{"formula": "Hg4ZnS4Se", "sg": "R3m", "xc": "SevenNet-0 (machine-learned potential)", "heat of formation [eV per atom]": -0.3}
{"formula": "trigonal In4Al2P3As3", "sg": "P3m1, No. 156", "xc": "PET-OMAD-S (machine-learned potential)", "heat of formation [eV per atom]": -0.3}